Computed values

4H-SiC, defect pair of arsenic at the silicon position and chlorine at the carbon position (As_{Si}–Cl_{C}), 4H polytype, charge +1, spin 1/2, on the hexagonal site of C and the hexagonal site of Si, about Cs symmetry, nucleus: C with 4 Si at 1.86 to 1.89 Å, 4.39 Å from the atom with the most spin, mean of 2 alike | r2SCAN on HSE06 geometries | N↑ − N↓ in the atom's Voronoi cell 0.013 electrons
HfO2 (Pca21, No. 29), zirconium at the hafnium position (Zr_{Hf}), charge -1, spin 1/2, about C1 symmetry, nucleus: Hf with 7 O at 2.04 to 2.27 Å, 3.52 Å from the atom with the most spin | DD-PBE0 on HSE06 geometries (remark: the electron may be partly the host's own) | N↑ − N↓ in the atom's Voronoi cell 0.004 electrons
baddeleyite (ZrO2), defect pair of carbon at the oxygen position and yttrium at the zirconium position (C_{O}–Y_{Zr}), charge +2, spin 1/2, on the O site with 3 Zr at a mean 2.09 Å, about C1 symmetry, nucleus: Y with 6 O at 2.15 to 2.30 Å and 1 C at 2.67 Å, part of the defect, 2.67 Å from the atom with the most spin | r2SCAN on HSE06 geometries | N↑ − N↓ in the atom's Voronoi cell -0.001 electrons
zinc-blende GaAs (F-43m), B on Ga's site next to a vacancy of Ga, charge 0, spin 3/2, about Cs symmetry, nucleus: As with 4 Ga at 2.45 to 2.47 Å, 8.35 Å from the atom with the most spin | r2SCAN on HSE06 geometries (remark: the ground state is unsure) | N↑ − N↓ in the atom's Voronoi cell 0.042 electrons
cubic Y2O3 (Ia-3), Sn on Y's site, charge -2, spin 1/2, on the Y site with 6 O at a mean 2.28 Å, about C3 symmetry, nucleus: Sn with 3 O at 2.39 to 2.40 Å, part of the defect and with the most spin | PBEsol on HSE06 geometries (remark: this charge is never the stable one) | N↑ − N↓ in the atom's Voronoi cell 0.383 electrons
A-La2O3, defect pair of silicon at the lanthanum position and a vacancy on the oxygen sublattice (Si_{La}–V_{O}), charge 0, spin 1/2, on the O site with 4 La at a mean 2.39 Å, about Cs symmetry, nucleus: La with 7 O at 2.36 to 2.77 Å, 3.99 Å from the atom with the most spin, mean of 2 alike | DD-PBE0 on HSE06 geometries (remark: this charge is never the stable one) | N↑ − N↓ in the atom's Voronoi cell 0.002 electrons
w-AlN, defect pair of boron at the aluminum position and magnesium at the aluminum position (B_{Al}–Mg_{Al}), charge 0, spin 1/2, about Cs symmetry, nucleus: N with 1 B at 1.47 Å, 2 Al at 1.90 to 1.91 Å and 1 Mg at 2.12 Å, 3.26 Å from the atom with the most spin | r2SCAN on HSE06 geometries | N↑ − N↓ in the atom's Voronoi cell 0.029 electrons
HfZrO4 (Pc, No. 7), defect pair of fluorine at the oxygen position and tantalum at the hafnium position (F_{O}–Ta_{Hf}), polar orthorhombic phase, Hf and Zr in alternate (001) planes, charge -1, spin 1/2, on the O site with 2 Hf and 2 Zr at a mean 2.19 Å, about C1 symmetry, nucleus: Ta with 6 O at 1.99 to 2.42 Å and 1 Zr at 2.91 Å, part of the defect and with the most spin | PBEsol on HSE06 geometries (remark: this charge is never the stable one) | N↑ − N↓ in the atom's Voronoi cell 0.474 electrons